Simulation summary

Compound & Symmetry & Case & Method & Remark & CBM effective mass [m0] \\
\hline
Hf5SSe9 & Cm & sheet, 2 layers & r²SCAN+D3(BJ) & doubtful & 0.40 \\